Calculated properties

Ca3ScPt4 intermetallic (P4/mmm) | r2SCAN meta-GGA | states at the Fermi level per eV per atom of its element (Ca 3d) 0.20 | states at the Fermi level per eV per atom of its element (Sc 3d) 0.64 | states at the Fermi level per eV per atom of its element (Pt 5d) 0.18
rubidium hydride (RbH3) (R3m) | r2SCAN meta-GGA | hole mass (in the ab plane) 13 m_e | hole mass (along c) 1.5 m_e
ScZr3Ir2 intermetallic (Pmc21), 193Ir Mössbauer resonance | r2SCAN meta-GGA | mean isomer shift against Ir metal 2.49 mm/s
Sr3Ag2Fe2O5Se2 (I4/mmm) | r2SCAN meta-GGA | shear modulus 45.3 GPa | Young's modulus 117 GPa | Poisson ratio 0.29 | density 6.10 g/cm³ | hydrostatic bulk modulus 88.8 GPa | universal anisotropy index 0.83